Simulation summary

r²SCAN predicts that the (010) surface of TlFeBr3 (Pnma) (3.8 Å film) has a highest spin moment of any atom of 3.522 Bohr magnetons.
LDA gives a Pb_Ga center (site 2 of 2) in GaAlB2N4 (P3m1) (x_Pb = 12.5%) a net spin magnetisation per cell of 0.925 Bohr magnetons and a highest spin moment of any atom of 0.135 Bohr magnetons.